Computed values

[DFT-r2SCAN] C–H-terminated 4H-SiC(000-1) (one H on each outermost C), recoil ejection of Si from the surface, Si knocked outward at 0° to the surface normal, starting 1.70 Å below the highest atom, 4 Si-C bonds to the substrate, 0.98 nm² supercell at 0 K: mean Si-C bond length between it and the substrate before the kick = 1.88 Å